Calculated properties

zinc blende SiC, phosphorus interstitial, chemical potentials referenced to the elemental phases; HSE06 hybrid DFT (remark: a lower state may be missing; an unsure finite-size correction; the guest may have taken a host atom's site; not checked against measurements); formation energy at the VBM for charge state +5 3.68 eV
silicon dangling bond with three oxygen back bonds near the interface between SiO₂ and Si(001) (model 2), 2.6 Å into the amorphous SiO2 from interface 1, total charge 0, reaction: Si• + NH3 → Si-NH2 + H; r²SCAN+rVV10 + transition-state theory with a kT/h prefactor (remark: one path at one site in one model; the released atom ends up bonded, not free; an end point may not be fully relaxed; a higher saddle may be missing; more than one step, with one saddle converged; not checked against measurements); log10 kf (kf in s⁻¹, ZPE-corrected) at 125 °C 5.9; log10 kf (kf in s⁻¹, ZPE-corrected) at 400 °C 9.0
vapor-phase conversion of RuO₄ and CO to RuO₃ and CO₂ via oxygen transfer; ωB97X-D3(BJ) (remark: spin-contaminated); activation entropy at 298 K and 1 bar relative to the separated reactants on the singlet surface -118.4 J/(mol K); ZPE correction to the singlet barrier height measured from the isolated reactants -0.5 kJ mol⁻¹
the gas-phase reaction NHBr2 → NHBr + Br; CCSD(T)//PBE0-D3(BJ) (remark: not checked against measurements); enthalpy of bond dissociation at 298 K 161.0 kJ mol⁻¹